Mg1 O2 Sn1 (P3m1, trigonal) by GGA-PBEsol -> atomic volume 14.6 Å^3/atom
Al1 B5 P6 (P-62m, hexagonal), at 2 GPa by GFN1-xTB (tight binding) -> atomic volume 16.1 Å^3/atom
HfZrC2 (P4/mmm) by PET-OMat-S (machine-learned potential) -> atomic volume 12.8 Å^3/atom
K2ClBr (R-3m) by PET-OMat-S+D3(BJ) (machine-learned potential) -> atomic volume 33.0 Å^3/atom